First-principles data

S substituting for Te in a sheet of WTe2 (1 in 24) was studied in r²SCAN, where its lattice parameter along the a axis equals 3.543 Å, its thickness d from the bottommost to the topmost atom equals 3.787 Å, its average nearest-neighbor distance at the 3-coordinate dopant site equals 2.410 Å and its areal strain based on area per atom equals -0.999 %.

Within r²SCAN, As substituting for S (6-fold site) in AgBi2S3F (P21/m) (1 in 12) is found to have a lattice parameter along the a axis of 7.394 Å, a cell length b of 3.963 Å, a c of 11.02 Å, an average nearest-neighbor distance at the 6-coordinate dopant site of 2.816 Å and a volume change per atom of 0.878 %.

Within r²SCAN, S substituting for As in InGa3P2As2 (Amm2) (1 in 8) is found to have a lattice parameter along the a axis of 4.049 Å, a cell length b of 7.968 Å, a c of 11.34 Å, an average nearest-neighbor distance at the 4-coordinate dopant site of 2.509 Å and a volume change per atom of 0.142 %.

TlW9Si17 (C2) was studied in r²SCAN, where its lattice parameter along the a axis equals 13.96 Å, its cell length b equals 8.042 Å and its c equals 8.134 Å.

A (001) thin film of Pd4W (thickness t ≈ 8 Å) was studied in GGA-PBEsol, where its lattice parameter along the a axis equals 6.167 Å, its average nearest-neighbor distance equals 2.614 Å and its thickness d from the bottommost to the topmost atom equals 5.783 Å.

H on the C site (next to 5 Ti and 1 Zr) in ZrTiCN (P4mm) (substitution level 1/8) was studied in r²SCAN, where its lattice parameter along the a axis equals 3.191 Å, its c equals 8.907 Å, its average nearest-neighbor distance at the 6-coordinate dopant site equals 2.318 Å and its volume change per atom equals -0.084 %.

W substituting for Ag in chalcopyrite AgAlS2 (I-42d) (1 in 8) was studied in HSE, where its lattice parameter along the a axis equals 5.720 Å, its c equals 10.42 Å, its average nearest-neighbor distance at the 4-coordinate dopant site equals 2.522 Å and its volume change per atom equals -0.467 %.

Within r²SCAN, Sb substituting for In in zinc-blende InP (F-43m) (1 in 16) is found to have a lattice parameter along the a axis of 5.937 Å, an average nearest-neighbor distance at the 4-coordinate dopant site of 2.709 Å and a volume change per atom of 1.528 %.

Within r²SCAN, Mg3Pt3Al2 (P63/mcm) is found to have a lattice parameter along the a axis of 7.610 Å and a c of 5.248 Å.

OsRb2O4 (I-42m) was studied in HSE, where its lattice parameter along the a axis equals 6.593 Å, its c equals 8.321 Å, its calculated density equals 3.905 g cm⁻³, its average nearest-neighbor distance equals 2.084 Å and its avg. distance from Rb to its 4 NNs equals 2.848 Å.

Within r2SCAN+rVV10, Mg on the Se site (site 1 of 2) in epsilon-InSe (substitution level 1/16) is found to have a lattice parameter along the a axis of 4.023 Å, a c of 16.50 Å, an average nearest-neighbor distance at the 3-coordinate dopant site of 2.893 Å and a volume change per atom of -1.783 %.

Br on the Se site (site 3 of 5) in Sn4TiS5Se5 (P3m1) (substitution level 1/15) was studied in r2SCAN+D3(BJ), where its lattice parameter along the a axis equals 3.703 Å, its c equals 30.32 Å, its average nearest-neighbor distance at the 3-coordinate dopant site equals 2.861 Å and its volume change per atom equals 0.589 %.